Calculated properties

Ho5V2O12 [C2/m]
functional: r²SCAN+rVV10
remark: 4f moments left out; the magnetic order is undecided
magnetic moment: 0.05 μB per atom

Ag₂BeSiS₄ (230) surface [Pc]
functional: r²SCAN
remark: perhaps lowered by a distortion
surface energy: 0.36 J/m^2

TaWB (101) surface [Cmcm]
functional: r²SCAN
surface energy: 3.38 J/m^2

Ti4Ga2AlGe5 [I-4m2], interstitial Zn
functional: r²SCAN
single-atom zinc binding energy in the host: -1.72 eV
voltage for inserting one zinc atom: -0.86 V
lattice volume expansion due to a single zinc interstitial: 19.5 Å³
Δμ_tot of the cell upon incorporation of a single Zn atom: 0.00 μ_B

Hf₂NbGe₂ (210) surface [P4/mbm]
functional: r²SCAN+rVV10
workfunction: 4.19 eV

Ga10Ge2O19 [P1]
functional: r²SCAN
density: 4.89 g/cm3
energy relative to competing phases: 58 meV/atom
energy of cohesion: 4.88 eV/atom

Sc2Ti3Si4 [Pnma]
functional: r²SCAN
E_form: -0.86 eV/atom

Ge4Te3S [P2/c]
functional: r²SCANh
calculated smallest direct band-gap energy E_g,dir: 0.81 eV
calculated band gap including spin-orbit coupling: 0.72 eV
density: 5.51 g/cm3
energy relative to competing phases: 108 meV/atom

Ho₂InSe [Cmcm]
functional: r²SCAN
shear modulus: 39 GPa
Young's modulus E: 100 GPa

Mg2CdSeS2 [Cmc21], interstitial Cl
functional: the study of a defect (r²SCAN+rVV10, against HSE06's band edges)
E_f(defect) at E_F = (E_V + E_C)/2 for the most favorable chemical potentials: 1.88 eV
interstitial E_f at E_F = E_g/2 (elemental chemical potential): 0.18 eV

huttonite (thorium(IV) silicate)
functional: HSE06
E_form: -3.47 eV/atom
expt.: formation enthalpy -2110.8 kJ/mol (huttonite, 298.15 K)

Pd6S [P-31c], (0001) surface
functional: r²SCAN
remark: on (0001), next to Pd
activation barrier E_a for H₂O(ads) dissociation calculated with the r2SCAN functional: 1.19 eV
r2SCAN activation energy for H₂O dissociation from the gas phase: 0.74 eV
DFT-r2SCAN energy of side-by-side H₂O dissociation products: -0.02 eV
r2SCAN transition-state energy for H₂O dissociation: 0.742 eV

cation-ordered wurtzite Zn₃WN₄
functional: r²SCAN
bulk modulus K: 162 GPa

cryolite-type trisodium hexafluorochromate
functional: r²SCAN+rVV10
E_form: -3.13 eV/atom

NiO [Fm-3m]
functional: r²SCAN+U
maximum eigenvalue of the hole effective-mass tensor: 1.10 m₀
splitting between the top two valence bands at the VBM: 0.00 eV
smallest separation ΔE_min to the next band for near-edge hole states: 0.00 eV
splitting between the spin-up and spin-down valence band maxima: 0.00 eV
expt.: hole mass 6 m_e (rocksalt)

Nd₃NS₃ (100) surface [Pnma]
functional: r²SCAN+rVV10
remark: 4f levels left out
ionization potential: 5.04 eV

K₃SiO₃(NH₂) [P1̄]
functional: r²SCAN
magnetic moment: 0.00 μB per atom

Cu₂HgSiTe₃S [Cm], Cuᵢ center
functional: a hydrogen-like model (on r²SCAN+rVV10's band mass)
remark: a hydrogen-like estimate
donor depth below E_c: 0.01 eV
depth ΔE of the deepest defect level from the closer of E_c and E_v: 0.01 eV

SmCrO4Cl [C2/m]
functional: r²SCAN+rVV10
volume per atom: 16.6 Å³ per atom

LaCoGeN (001) surface [P4/nmm]
functional: PET-MAD, on structures that it relaxed and DFT didn't
remark: on the LaN side of (001), next to La
MLIP activation barrier E_a for dissociation of adsorbed H₂ at MLIP-optimized geometries: 0.04 eV
transition-state energy for H₂ dissociation (MLIP energies and geometries): -0.04 eV

WGa₃₁Sb₈As₂₄ [R3m]
functional: r²SCAN+rVV10
E_form: -0.30 eV/atom

AgPS₃ [C2/m]
functional: a learned potential, on slabs that it relaxed and DFT didn't
⟨γ⟩_Wulff (MLIP-relaxed slabs, not DFT-relaxed): 0.24 J/m^2
relative area of the predominant {hkl} family on the equilibrium crystal shape (ECS), from MLIP-optimized slabs without DFT reoptimization: 61 %
equilibrium morphology flatness from MLFF-optimised slabs without DFT re-optimisation: 1.509
Wulff shape elongation (MLIP-relaxed slabs, no DFT relaxation): 1.29
Wulff particle sphericity Ψ (surface slabs relaxed by a machine-learning force field, not DFT): 0.82

antiperovskite Ba3SnO [Pm-3m], (211) surface
functional: r²SCAN+rVV10
surface energy: 0.72 J/m^2

thallous tungstate [P3̄m1]
functional: r²SCAN
density: 7.79 g/cm3
energy relative to competing phases: 10 meV/atom
energy of cohesion: 5.11 eV/atom
expt.: Tl2WO4 (hexagonal): density 7.854 g/cm³